At the PBEsol+DMFT level, tetragonal NiMgP (P4/nmm, no. 129) shows a calculated band gap of 0.0 eV.